DFT results

r²SCAN run on Cs5NaH4F2 in Cmmm (remark: doubtful: the cell and its end members may not have kept one structure) finished: mixing energy relative to Cs₃H₂F and Na₃H₂F in the I4/mmm structure = 57.33 meV atom⁻¹
SevenNet-l3i5 (machine-learned potential) run on Cs3Na3H4F2 in Amm2 (remark: doubtful: the cell and its end members may not have kept one structure) finished: mixing energy relative to Cs₃H₂F and Na₃H₂F in the I4/mmm structure = 136.2 meV atom⁻¹